DFT results

With r2SCAN, we obtain for BiScIrO6 (bismuth scandium iridium oxide) [P-31c, #163] a bulk elastic modulus of 125 GPa.
Calculations on CaBiO3 (calcium bismuth oxide) [R3, #146] with r2SCAN yield a bulk elastic modulus of 98 GPa.
Calculations on BaCa2Si6 (barium calcium silicide) [Immm, #71] with r2SCAN yield a bulk elastic modulus of 57 GPa.
With r2SCAN, we obtain for intermetallic TbAuIn [P-62m, #189] a bulk elastic modulus of 94 GPa.
Calculations on Na5ErMo4O16 (sodium erbium molybdenum oxide) [I41/a, #88] with r2SCAN yield a bulk elastic modulus of 57 GPa.
Calculations on BaPtTaO6 (barium platinum tantalum oxide) [P312, #149] with r2SCAN yield a bulk elastic modulus of 94 GPa.
With r2SCAN, we obtain for intermetallic La4RuRh2 [C2/m, #12] a bulk elastic modulus of 61 GPa.
With r2SCAN, we obtain for ScVNi2Sn2 [Pmn21] a bulk elastic modulus of 125 GPa.
With r2SCAN, we obtain for H8O8SnSr2 [P21/c, #14] a bulk elastic modulus of 59 GPa.
With r2SCAN, we obtain for FeGe2 [C2/m] a bulk elastic modulus of 105 GPa.
With r2SCAN, we obtain for Al3Ir2NiTi2Zr [Amm2, #38] a bulk elastic modulus of 176 GPa.
With r2SCAN+U, we obtain for La2MgCrO6 [P-1] a bulk elastic modulus of 165 GPa.